First-principles data

Compound & Symmetry & Case & Theory & Remark & Result \\
\hline
alpha-GeTe & R3m & Al at an interstitial site & HSE06 & this charge state isn't settled & distance between Al and its nearest neighbor Te in the +3 charge state 2.65 angstrom; distance between Al and its nearest neighbor Ge in the +1 charge state 2.46 angstrom \\
rhombohedral Bi$_3$SbTe$_6$ & R$\bar{3}$m & Al at an interstitial site, ordered phase of the alloy & r2SCAN+rVV10 & - & distance between Al and its nearest neighbor Te in the +3 charge state 2.57 angstrom; distance between Al and its nearest neighbor Te in the +1 charge state 2.65 angstrom \\
α-MoTe$_2$ & - & Al at an interstitial site & HSE06 & this charge state isn't settled & distance between Al and its nearest neighbor Te in the +3 charge state 2.74 angstrom; distance between Al and its nearest neighbor Te in the +2 charge state 2.76 angstrom \\